Simulation summary

crystal; symmetry; system; method; remark; result
an intermediate of the gas-phase ligand exchange MoO2(acac)2 + BH3 → MoH(O)2(acac) + BH2OC(CH3)(CHC(CH3)(O)); -; "singlet, with both the old and the new bonds; acac: acetylacetonate"; ωB97X-D3(BJ); -; "Mo-O distance (bond that the reaction breaks) 1.96 Å; Mo-O Mayer bond order (bond that the reaction breaks) 0.65; B-H distance (bond that the reaction breaks) 1.24 Å; B-H Mayer bond order (bond that the reaction breaks) 0.68; Mo-H distance (bond that the reaction forms) 2.10 Å; Mo-H Mayer bond order (bond that the reaction forms) 0.25"
wurtzite AlN; P63mc; vacancy of Al next to a vacancy of N, net spin 1 μB at charge -1 and 0 μB at charge -2; r2SCAN meta-GGA; such values missed their lab check; emission width at 0 K (electron capture at charge -1) 0.58 eV
tetragonal molybdenum disilicide; #139; cleavage along a (001) plane doped with V at Mo sites, C11b-type structure, V coverage 2.44 nm⁻² (1 per 4 in-plane primitive cells), neutral supercell, cut across a 1.33 Å interplanar gap, both faces Si-terminated; r²SCAN+rVV10 on r²SCAN geometries; not checked against measurements; "change in the rigid work of separation per V atom (from the pure crystal's) -0.17 eV; peak traction (in rigid separation, estimated at r2SCAN's peak opening) 35.5 GPa; relative change in the peak traction (from the pure crystal's, estimated at r2SCAN's peak opening) -2.4 %"
cubic molybdenum; #229; complex of an interstitial H atom and a substitutional P_Mo defect, 108-atom host supercell; PBEsol on rescaled r²SCAN geometries; "not checked against measurements; may not be converged with the k-mesh; only an order of magnitude, with no vibrational entropy"; "log10 of the equilibrium pairing constant (the pairs' concentration over the product of the lone atoms', all per host atom, in dilute solution at 100 °C) 1.9; log10 of the equilibrium pairing constant (the pairs' concentration over the product of the lone atoms', all per host atom, in dilute solution at 400 °C) 1.6"
Hf0.5Zr0.5O2/SiO2 on Si(001); -; "O atom (bonded to 3 Zr at 2.07 to 2.38 Å and 1 Hf at 2.15 Å; 2.4 Å from the defect's centre; 2.7 Å into the amorphous Hf0.5Zr0.5O2 from the SiO2/Hf0.5Zr0.5O2 interface nearest the channel's lower face) at an O vacancy (charge 0; 0.9 Å into the amorphous Hf0.5Zr0.5O2 from the SiO2/Hf0.5Zr0.5O2 interface nearest the channel's lower face) in a stack"; r²SCAN ΔSCF on HSE06 geometries; "atoms' shifts narrowly missed their lab check; one small model of the interface; without the defect, a final state kept from drawing electrons into an empty level; a final state kept from drawing electrons into an empty level"; core-level O 1s binding-energy shift (relative to the same atom without the defect) 0.16 eV
monoclinic hafnia; -; Te on the O site (Te(O)), charge +1, spin 1/2, on the O site with 3 Hf at a mean 2.08 Å, about C1 symmetry, nucleus: O with 3 Hf at 2.04 to 2.29 Å, 2.63 Å from the atom with the most spin; HSE06 hybrid DFT; this charge is never the stable one; "principal ¹⁷O hyperfine value (smallest in size) -7.41 MHz; principal ¹⁷O hyperfine value (middle in size) -7.70 MHz; principal ¹⁷O hyperfine value (largest in size) -57.2 MHz; core-polarization part of the isotropic ¹⁷O hyperfine coupling 14.0 MHz"
hydroxyl-covered (0001) face of alpha-Al2O3 with 15.3 bridged OH groups/nm²; -; those unreacted O-H bonds that were held in place (16 per cell) around the step O-H* + SiMe3Cl → O-SiMe3* + HCl, A_cell = 1.4 nm²; finite-field PBEsol; "not checked against measurements; the product may have lower forms; each bond is taken as a local mode"; summed infrared intensity of their stretches (after the step, field normal to the surface) 81 km/mol
(Zn, Hf)-codoped w-AlN with Zn on 8.33% and Hf on 8.33% of cation sites; -; uniform switching path through layered-hexagonal, (0001) film, ε_biax = 0%, one quasirandom Al40Zn4Hf4N48 cell; r²SCAN+rVV10; not checked against measurements; "switching barrier 358.6 meV per formula unit; energy of the reversed state relative to the start, with the dopants left in place 2.0 meV per formula unit; spontaneous polarization (half the charge switched along c) 125.7 μC/cm²"
non-crystalline In-Ga oxide of metal composition In:Ga = 1:5; -; Ga atom (bonded to 6 O at 1.95 to 2.08 Å), quenched sample no. 7, free of defects; r2SCAN meta-GGA; "such values missed their lab check; a learned potential made the glass"; "quadrupole coupling C_Q of ⁷¹Ga 14.8 MHz; field-gradient asymmetry η 0.40"
gaseous MoCl3(NCMe)⁻; -; triplet, rearranged, anion of: (acetonitrile)trichloromolybdenum; r²SCAN-D4//ωB97X-D3(BJ); the singlet is spin-contaminated, so the true gap may differ much; electronic energy of the singlet relative to the triplet 0.21 eV
cubic yttria; -; H–vacancy complex (H(i)–V(Y)), charge -2, C1 symmetry, local vibrational mode: the 2nd highest of 3 found about its light atoms, a bend or wag of H across its bond to O; PBEsol at r²SCAN's lattice; -; harmonic wavenumber 818 cm-1
hexagonal lanthana; #164; Co on the La site (Co(La)), total spin moment of 6 μB in the +2 charge state and 5 μB in the +1 charge state; r2SCAN meta-GGA; "the same atoms are lower as another defect; the spin is unsure; one charge would lose its carrier to a band; such energies were too low in their lab check"; vertical emission energy if radiative (electron capture at charge +2) 3.40 eV